We ran PET-MAD-S 1.6 (machine-learned potential) on the (100) tetragonal Ti₂CaSrO₆ surface (No. 121) (film 10.8 angstroms in thickness) and found that its surface energy is 1.13 J/m².

We ran PBE on the (100) tetragonal ZrGeO₄ surface (No. 119) (film 3.8 angstroms in thickness) and found that its electron affinity is 4.41 eV.